Computed values

gas-phase bond fission of SnF3I yielding SnF2I + F; PBE0-D3(BJ)//ωB97X-D3(BJ) (remark: not checked against measurements); bond dissociation energy D_0 4.35 eV
the gas-phase dissociation HfCl3(NHtBu) → HfCl3 + NHtBu; B2GP-PLYP-D3(BJ)//ωB97X-D3(BJ) (remark: not checked against measurements); bond dissociation energy D_0 4.66 eV
the gas-phase dissociation HfOBr2 → HfBr2 + O; r2SCAN-D4//ωB97X-D3(BJ) (remark: not checked against measurements); bond dissociation energy D_0 7.51 eV
gas-phase dissociation NbMe2 → NbMe + CH3; B2GP-PLYP-D3(BJ)//ωB97X-D3(BJ) (remark: not checked against measurements); bond dissociation energy D_0 2.81 eV
gas-phase bond fission of MoHF4 yielding MoF4 + H; B2GP-PLYP-D3(BJ)//ωB97X-D3(BJ) (remark: not checked against measurements); bond dissociation energy D_0 1.70 eV
gas-phase bond fission of SeHBr yielding SeBr + H; B2GP-PLYP-D3(BJ)//ωB97X-D3(BJ) (remark: not checked against measurements); bond dissociation energy D_0 2.88 eV
gas-phase dissociation Sn(iPr)(NMe2)3 → Sn(NMe2)3 + iPr; PBE0-D3(BJ)//ωB97X-D3(BJ) (remark: not checked against measurements); bond dissociation energy D_0 2.15 eV
reaction Sn(SH)2(g) → Sn(SH)(g) + SH(g); B2GP-PLYP-D3(BJ)//ωB97X-D3(BJ) (remark: not checked against measurements); bond dissociation energy D_0 3.11 eV
the gas-phase dissociation AsH2Br → AsH2 + Br; ωB97M-V//ωB97X-D3(BJ) (remark: not checked against measurements); bond dissociation energy D_0 2.52 eV
gas-phase dissociation ScMe2(OH) → ScMe2 + OH; r2SCAN-D4//ωB97X-D3(BJ) (remark: not checked against measurements); bond dissociation energy D_0 5.36 eV
gas-phase bond fission of IrCl3 yielding IrCl2 + Cl; PBE0-D3(BJ)//ωB97X-D3(BJ) (remark: not checked against measurements); bond dissociation energy D_0 2.57 eV
gas-phase dissociation GeMe3(OSiMe3) → GeMe3 + OSiMe3; PBE0-D3(BJ)//ωB97X-D3(BJ) (remark: not checked against measurements); bond dissociation energy D_0 4.61 eV
gas-phase bond fission of OsO3 yielding OsO2 + O; PBE0-D3(BJ)//ωB97X-D3(BJ) (remark: not checked against measurements); bond dissociation energy D_0 6.00 eV
the gas-phase dissociation ZrCl(OMe)3 → ZrCl(OMe)2 + OCH3; B2GP-PLYP-D3(BJ)//ωB97X-D3(BJ) (remark: not checked against measurements); bond dissociation energy D_0 4.97 eV
gas-phase bond fission of InHFCl yielding InHCl + F; r2SCAN-D4//ωB97X-D3(BJ) (remark: not checked against measurements); bond dissociation energy D_0 4.73 eV
gas-phase bond fission of AlCl(OSiH3) yielding Al(OSiH3) + Cl; r2SCAN-D4//ωB97X-D3(BJ) (remark: not checked against measurements); bond dissociation energy D_0 3.28 eV
gas-phase dissociation Mo(CO)3(PMe3) → Mo(CO)3 + PMe3; r2SCAN-D4//ωB97X-D3(BJ) (remark: not checked against measurements); bond dissociation energy D_0 1.80 eV
the gas-phase dissociation AsH3 → AsH2 + H; PBE0-D3(BJ)//ωB97X-D3(BJ) (remark: not checked against measurements); bond dissociation energy D_0 3.04 eV
gas-phase dissociation TiCl(OMe) → Ti(OMe) + Cl; CCSD(T)//ωB97X-D3(BJ) (remark: not checked against measurements; a ground state's spin is unsure); bond dissociation energy D_0 5.45 eV
gas-phase dissociation ScHEt2 → ScHEt + C2H5; CCSD(T)//ωB97X-D3(BJ) (remark: not checked against measurements); bond dissociation energy D_0 3.03 eV
loss of the allyl radical from gaseous Rh(C3H5); B2GP-PLYP-D3(BJ)//ωB97X-D3(BJ) (remark: not checked against measurements; a ground state's spin is unsure; an atom's spin-orbit lowering may be too small); bond dissociation energy D_0 3.29 eV
homolytic cleavage of the Ca–S bond in gaseous CaS; r2SCAN-D4//ωB97X-D3(BJ) (remark: not checked against measurements); bond dissociation energy D_0 3.95 eV
gas-phase dissociation Si(NMe2)3(NEtMe) → Si(NMe2)3 + NEtMe; ωB97M-V//ωB97X-D3(BJ) (remark: not checked against measurements); bond dissociation energy D_0 4.31 eV
gas-phase dissociation LaH(OMe)2 → LaH(OMe) + OCH3; PBE0-D3(BJ)//ωB97X-D3(BJ) (remark: not checked against measurements); bond dissociation energy D_0 4.55 eV
the gas-phase dissociation AsCl2(NEt2) → AsCl2 + NEt2; B2GP-PLYP-D3(BJ)//ωB97X-D3(BJ) (remark: not checked against measurements); bond dissociation energy D_0 2.59 eV
gas-phase bond fission of AsOCl2 yielding AsOCl + Cl; ωB97M-V//ωB97X-D3(BJ) (remark: not checked against measurements); bond dissociation energy D_0 1.25 eV
gas-phase bond fission of SiCl2(C2H4) yielding SiCl(C2H4) + Cl; PBE0-D3(BJ)//ωB97X-D3(BJ) (remark: not checked against measurements); bond dissociation energy D_0 4.51 eV
reaction Ga(NH2)3(g) → Ga(NH2)2(g) + NH2(g); CCSD(T)//ωB97X-D3(BJ) (remark: not checked against measurements); bond dissociation energy D_0 3.88 eV
gas-phase bond fission of HfOBr yielding HfBr + O; CCSD(T)//ωB97X-D3(BJ) (remark: not checked against measurements); bond dissociation energy D_0 7.51 eV
gas-phase dissociation BMe2(OMe) → BMe2 + OCH3; ωB97M-V//ωB97X-D3(BJ) (remark: not checked against measurements); bond dissociation energy D_0 5.86 eV
the gas-phase dissociation ScMe3 → ScMe2 + CH3; PBE0-D3(BJ)//ωB97X-D3(BJ) (remark: not checked against measurements); bond dissociation energy D_0 2.79 eV
gas-phase bond fission of SrH2 yielding SrH + H; CCSD(T)//ωB97X-D3(BJ) (remark: not checked against measurements); bond dissociation energy D_0 2.38 eV